Within r2SCAN, an As dangling-bond site (back-bonded to one As, one Ga and one In) with the As replaced by S, near the Al2O3/As-terminated In0.5Ga0.5As(001) interface (depth 1.3 Å in In0.5Ga0.5As from interface 2, between its lower As-terminated (001) face and Al2O3) (remark: one site in one model; one charge is only metastable; the same calculation in HSE06 missed its lab check) is found to have an ε(0/-1) − E_VBM, In0.5Ga0.5As of 0.52 eV, an ε(0/-2) − E_VBM, In0.5Ga0.5As of 0.46 eV and an ε(-1/-2) − E_VBM, In0.5Ga0.5As of 0.40 eV.